- Gd₂MoO₅ in C2/m: r2SCAN (remark: the magnetic order is undecided) lead of parallel spins over the best other order -5 meV per magnetic atom
- V₁₁Mn₈Al₅ in P4/mmm: r2SCAN magnetic moment 0.52 μB/atom
- ZnAuF₃ in P2₁/c: r2SCAN formation energy -1.83 eV/atom
- SrRh₂Se₄ in Pca2₁: r2SCAN magnetic moment 0.00 μB/atom
- ZnGa₂S₄ in Fd3̄m: r2SCAN shear modulus 41 GPa, Young's modulus 106 GPa
- CaZnUO5 in Pmmn: r2SCAN volume 12.7 Å³/atom
- CaAuSb in P6₃/mmc: r²SCAN+rVV10 bulk modulus 61 GPa
- Fe₇CuAl₁₄ in P4/mmm: r2SCAN largest atomic moment 1.02 μB, magnetisation 0.00 T, size of the spin polarisation at Fermi level 0.00 %, lead of parallel spins over the best other order -19 meV per magnetic atom
- SiAs₂Se₅ in P6₃/mmc: r²SCAN+rVV10 formation energy -0.15 eV/atom
- CrSiTeO₇ in P1̄: r²SCAN+rVV10 density 4.77 g/cm³, energy above competing phases 52 meV/atom, cohesive energy 5.05 eV/atom, states at Fermi level 0.07 per eV per atom
- Ag2CrSi in P4/nmm: r2SCAN (remark: the magnetic order is undecided) magnetic moment 0.11 μB/atom
- Ti₂Si₂O₇ in C2/m: HSE06 formation energy -3.00 eV/atom
- CaYNiFeO6 in Pc: r²SCAN+U electron effective mass 0.86 m_e
- PtAu2O5 in Pbam, no spin: r2SCAN density 10.07 g/cm³, cohesive energy 3.59 eV/atom, states at Fermi level 0.407 per eV per atom
- Cs2AgBi in Cmcm: r²SCAN+rVV10 bulk modulus 15 GPa
- Mn3AlB4 in Pmmm: r2SCAN magnetic moment 0.00 μB/atom
- SrMnO₂ in Pmmn: HSE06 calculated band gap 2.61 eV
- NbMoFeRu₃ZnSn (100) surface in P4/nmm: PBEsol surface energy 2.24 J/m2
- AlVO₃ in R3c: r²SCAN+U shear modulus 102 GPa, Young's modulus 267 GPa
- SrCaSi₂F₁₂ in P2: r2SCAN formation energy -3.76 eV/atom
- LaCo in I41/amd: r2SCAN shear modulus 12 GPa, Young's modulus 32 GPa
- NiBTe₃ in P3̄1c: r²SCAN+rVV10 formation energy -0.08 eV/atom
- FeNb₂O₇ in P1: r²SCAN+U+rVV10 largest atomic moment 3.86 μB, magnetisation 0.00 T, lead of parallel spins over the best other order -8 meV per magnetic atom
- Li₂Ca₂NdYF₁₂ in P1: r²SCAN0 volume 12.1 Å³/atom
- NiGe3 in P21: r2SCAN formation energy -0.07 eV/atom
- Fe₂TaSi in Fm3̄m, compare: mixture: RPBE volume in RPBE 12.76 Å³ per atom, formation energy in RPBE -0.378 eV per atom, largest moment on an atom in RPBE 0.97 μB
- BaInAlSi in Ibca: r2SCAN volume 26.6 Å³/atom
- Mg5B2 in Pmmm: r2SCAN formation energy 0.00 eV/atom
- Y2TiAl in P21/m: r2SCAN largest atomic moment 0.99 μB, magnetisation 0.03 T, size of the spin polarisation at Fermi level 1 %, lead of parallel spins over the best other order -27 meV per magnetic atom
- ScTi3N5 in P-1: r2SCAN volume 11.0 Å³/atom
- Fe₃InO₆ in Pc: HSE06 calculated least direct gap 3.49 eV, calculated band gap with spin-orbit coupling 3.46 eV, density 5.88 g/cm³, energy above competing phases 35 meV/atom
- Ba₂O(O₂) in C2/m: r2SCAN density 5.77 g/cm³, energy above competing phases 10 meV/atom, cohesive energy 4.87 eV/atom